{"formula": "gaseous Zn(NEtMe)", "case": "name: (ethylmethylamido)zinc", "xc": "binary-encounter-Bethe (BEB) theory on G0W0 levels//ωB97X-D3(BJ)", "remark": "not checked against measurements", "electron-impact ionization rate constant (Maxwellian EEDF, T_e = 2 eV) [m³/s]": 8.3e-16, "electron-impact ionization rate constant (Maxwellian EEDF, T_e = 3 eV) [m³/s]": 4.7e-15, "electron-impact ionization rate constant (Maxwellian EEDF, T_e = 5 eV) [m³/s]": 2.4e-14, "electron-impact ionization rate constant (Maxwellian EEDF, T_e = 10 eV) [m³/s]": 1.1e-13}
{"formula": "clean monoclinic HfO2(-111) slab", "case": "surface Hf atom (bonded to 6 O, and to S of the adsorbate; 1.3 Å below the adsorbate-free surface's top heavy atom) beside reacted MeSH (split into CH3S (on Hf) and H (on O)), adsorption density 0.76 nm⁻²", "xc": "PBEsol ΔSCF on r2SCAN+rVV10 geometries", "remark": "its lab check passed, but had no case like this; its calibration, in a metal, may not carry over; other products may be lower; less sure for a transition metal in a compound", "Hf 4f7/2 binding energy (referenced to the vacuum level of the adsorbate-free surface, calibrated to one measured line) [eV]": 21.13}
{"formula": "bare Pt(111)", "case": "C atom (in C2H6N; bonded to 3 H and N; one of 2 alike) of the adsorbed product of the step Ti(NMe2)4 → Ti(NMe2)3* + NMe2*, coverage 0.94 per nm²", "xc": "RPBE ΔSCF on r2SCAN+rVV10 geometries", "remark": "its lab check passed, but had no case like this; the program warned about the relaxation's electronic state; the product may have lower forms", "C 1s core-level binding energy relative to E_F (calibrated against one experimental peak) [eV]": 285.00}
{"formula": "Ni thermal ALD on the Ni(111) surface with sequential Ni(dmap)2, O3 and H2 pulses", "case": "doses: 10 Pa for 2 s then 100 Pa for 10 s then 100 Pa for 10 s, with 5 s purges, dmap: 1-dimethylamino-2-propoxide", "xc": "a mean-field microkinetic model on optB88-vdW//rev-vdW-DF2 (worse than guessing on published processes)", "remark": "this model missed its lab check; the model has no sink for the precursor's carbon, so any that stays limits growth", "lowest deposition temperature within the ALD window, scanned from 50 to 400 °C [°C]": 125}
{"formula": "MnCl2(10-14)", "case": "reaction Mn(OiPr)* + Cl* + iPrOH(g) → Mn(OiPr)2* + HCl(g) at a top Mn atom (originally bonded to 5 Cl), 1.58 nm² cell", "xc": "ωB97M-V//r2SCAN+rVV10", "remark": "not checked against measurements", "ΔE of ligand uptake [eV]": 0.50}
{"formula": "interstitial oxygen near the interface between amorphous Al2O3 and the underlying amorphous In3GaZn2O8", "case": "a-Al2O3, 2.9 Å from interface 2, neighbours 2 Al + 1 In at q = +2, 2 Al + 1 Zn at q = -2", "xc": "TASK", "remark": "one site in one model; one charge is only metastable; the glass itself may hold the carrier; the defect moves or rebonds away from this site; the same calculation in HSE06 missed its lab check", "thermodynamic transition level ε(+1/0) relative to the valence band maximum of amorphous In3GaZn2O8 [eV]": -0.05}
{"formula": "SrF2(111)", "case": "reaction Sr* + 2 F* + HNMe2(g) → Sr vacancy + SrF(NMe2)(g) + HF(g) at a top Sr atom (originally bonded to 7 F), 1.29 nm² cell", "xc": "ωB97M-V//r2SCAN+rVV10", "remark": "r2SCAN+rVV10 missed its lab check on which materials etch", "overall reaction energy per atom removed [eV]": 8.58}
{"formula": "cuprite Cu2O", "case": "vacancy–N defect pair (V_O–N_O), defect charge 0, Cs symmetry, near-C2v geometry", "xc": "HSE06 at r2SCAN's lattice", "average N–Cu bond length over 4 bonds to the defect N [Å]": 1.806}
{"formula": "polar Pca2₁ phase of ZrO2 with 6.25 cat.% Y and 6.25 cat.% V", "case": "fully relaxed (zero stress), one Zr28Y2V2O64 SQS realization, single ferroelectric domain, Voigt axes 1 ∥ long lattice vector and 3 ∥ P counted from fluorite", "xc": "r2SCAN+rVV10", "remark": "not checked against measurements", "stiffness tensor element c44 [GPa]": 65, "stiffness tensor element c55 [GPa]": 45, "stiffness tensor element c66 [GPa]": 84}
{"formula": "adsorbed AlF on Rh(100)", "xc": "detailed balance with unit sticking on optB88-vdW//rev-vdW-DF2", "remark": "the same calculation in rev-vdW-DF2 missed its lab check on binding energies", "lg(k_des/s⁻¹) at T = 200 °C": -21.1, "lg(k_des/s⁻¹) at T = 300 °C": -14.7, "lg(k_des/s⁻¹) at T = 400 °C": -10.2}
{"formula": "polar orthorhombic (Pca21) ZrO2", "case": "(011) film at -2% biaxial strain, uniform polarization reversal with the polar and spacer layers swapping roles", "xc": "PBEsol", "remark": "the same calculation in r2SCAN+rVV10 missed its lab check; real films switch at far lower fields", "E_c,int from the path's maximum slope, forward direction [MV/cm]": 9.3, "intrinsic E_c from the steepest slope of the path (backward) [MV/cm]": 9.3}
{"formula": "α-cristobalite SiO2(101) with 4.9 single silanols per nm²", "case": "reaction O-AlEt2* + N2O → O-AlEt(OEt)* + N2 (oxidant's insertion; following O-H* + AlEt3 → O-AlEt2* + C2H6; the grafted Al is bonded to one O and one OH of the surface), 1.63 nm² cell", "xc": "transition-state theory on RPBE//r2SCAN+rVV10", "remark": "not checked against measurements", "log10 of the barrier-crossing rate in s⁻¹ per vacant site from the gas phase at 100 °C and 1 Torr": -19.7, "log10 of the barrier-crossing rate in s⁻¹ per vacant site from the gas phase at 200 °C and 1 Torr": -15.0, "log10 of the barrier-crossing rate in s⁻¹ per vacant site from the gas phase at 300 °C and 1 Torr": -12.0, "log10 of the barrier-crossing rate in s⁻¹ per vacant site from the gas phase at 400 °C and 1 Torr": -9.8}
{"formula": "one B atom on free-standing monolayer h-BN with a four-atom hole (one N and its three neighbours) whose 6 rim atoms each carry one H", "case": "at the landing position", "xc": "RPBE-D3(0) on r2SCAN+rVV10 geometries", "remark": "bonds of the sheet break open", "total magnetic moment μ_tot (spin contribution) [μB]": 1}
{"formula": "Al3Ni", "sg": "Pnma, no. 62", "case": "randomly distributed Al vacancies, defect-to-lattice-site ratio 6.2:100, corresponding to 8% of the aluminum positions", "xc": "PBEsol", "remark": "the lattice partly rebuilt itself on relaxing; a cell changed shape, which a film might not allow; not fully relaxed", "typical nearest-neighbour Ni–Ni separation [Å]": 3.95, "typical interatomic distance from nickel to the closest aluminum atom [Å]": 2.36, "typical nearest-neighbour Al–Al separation [Å]": 2.65}
{"formula": "w-AlN", "case": "N-site P, uncharged", "xc": "r2SCAN + T-matrix", "remark": "not checked against measurements", "minimum resonant phonon-scattering frequency, sharp or broad, from the phase shifts δ(ω) [THz]": 5.4}
{"formula": "GaN(0001) terminated by NH2 on 75 % and NH3 on 25 % of the top-layer Ga atoms", "case": "recoil ejection of NH3 from the surface, whole NH3 group kicked along the outward surface normal, 1 N–Ga bond to the surface, group's N atom 0.55 Å below the topmost atom, 1.05 nm² cell, 0 K", "xc": "r2SCAN", "remark": "on a coarse k-mesh that may miss the band edges", "calculated slab E_g before the momentum kick [eV]": 2.69}
{"formula": "Ir", "sg": "Fm-3m", "case": "cleavage through a sheet of Re on Ir sites in the (111) plane, 3.91 Re per nm² or 1 per 4 primitive cells of the plane, neutral cell, cut between atomic planes 2.22 Å apart", "xc": "PBEsol on rescaled r2SCAN geometries", "remark": "the same calculation in r2SCAN missed its lab check", "relaxed ΔW_sep per Re atom (bulk-to-surface E_seg, negative if embrittling) [eV]": 0.39, "relative change in relaxed work of separation with respect to the pure crystal [%]": 4.6}
{"formula": "amorphous In-Ga-Zn oxide (In:Ga:Zn = 5:1:3)", "case": "O atom (bonded to 1 Ga and 3 Zn at 1.82 to 2.06 Å), defect-free, quenched sample 6", "xc": "LAK on r2SCAN geometries", "remark": "such values missed their lab check; a learned potential made the glass; the sign means little, as η is near 1", "C_Q(¹⁷O) [MHz]": 1.46}
{"formula": "GaF3(01-12) with one added GaF3 unit", "case": "reaction GaBr* + F* + SiBr4(g) → GaBr2* + SiFBr3(g) at the added Ga atom (originally bonded to 6 F), 2.01 nm² cell", "xc": "ωB97M-V//r2SCAN+rVV10", "remark": "not checked against measurements; a state may be metastable", "ΔE of ligand uptake [eV]": -0.83}
{"formula": "gas-phase dissociative electron attachment e⁻ + MgPhCl → MgCl⁻ + Ph", "xc": "B2GP-PLYP-D3(BJ)//ωB97X-D3(BJ)", "remark": "not checked against measurements", "thermochemical threshold at 0 K [eV]": 1.63}
{"formula": "oxygen vacancy near the interface between HfO2 and Ga-terminated GaAs(001)", "case": "5.7 Å into the amorphous HfO2 from interface 2, the lower cation-terminated (001) face of GaAs against HfO2, at a site bonded to 3 Hf", "xc": "HSE06", "remark": "one site in one model; one charge is only metastable; not converged with the cell's size; this method missed its lab check", "defect transition level (+1/0) above E_V of GaAs [eV]": 2.85, "energy from the +1/0 defect transition level up to the GaAs CBM [eV]": -1.60, "thermodynamic transition level ε(+1/0) relative to the valence band maximum of amorphous HfO2 [eV]": 5.01, "conduction band minimum of amorphous HfO2 minus the (+1/0) charge transition level [eV]": 0.55}
{"formula": "Pb2ZrTiO6", "sg": "R3m", "case": "Be on Pb's site, on the 3a site with 9 O neighbours at a mean 2.77 Å", "xc": "DD-RSH-CAM", "remark": "this charge state isn't settled", "nearest-neighbour distance d_NN of Be (neighbour: O), charge +3 [Å]": 1.61, "off-center displacement of Be (charge state +3) [Å]": 1.05, "nearest-neighbour distance d_NN of Be (neighbour: O), charge 0 [Å]": 1.54, "off-center displacement of Be (charge state 0) [Å]": 1.47, "nearest-neighbour distance d_NN of Be (neighbour: O), charge -1 [Å]": 1.54, "off-center displacement of Be (charge state -1) [Å]": 1.48}
{"formula": "amorphous ternary oxide containing indium and gallium in a mole ratio of 2 to 1", "case": "O atom (bonded to 3 In and 1 Ga; 3.83 Å from the defect) at an O vacancy (charge +2; the missing O was bonded to 3 In; nearest metals In at 2.3 Å, In at 2.6 Å, Ga at 2.9 Å, In at 3.3 Å and Ga at 3.4 Å)", "xc": "LAK on r2SCAN geometries", "remark": "such values missed their lab check; a learned potential made the glass; the sign means little, as η is near 1", "C_Q(¹⁷O) [MHz]": -2.15}
{"formula": "subsurface interstitial N under the ferromagnetic Co(0001) surface", "case": "the most weakly bound atom of an adsorbed layer of 10.5 N atoms/nm² (5 per cell), with the others left on the surface, most stable site up to 2.15 Å deep", "xc": "RPBE on rescaled rev-vdW-DF2 geometries", "remark": "the same calculation in rev-vdW-DF2 missed its lab check on pure metals; metastable, as a structure with another adatom moved lies lower", "relative energy (on-surface nitrogen taken as zero) [eV]": -0.04}